{"formula": "CoSn4", "sg": "Ccce", "xc": "DFT-HSE06", "near-Fermi-level density of states (DOS, window half-width ≈ 0.2 eV) [states/eV per atom]": 0.311}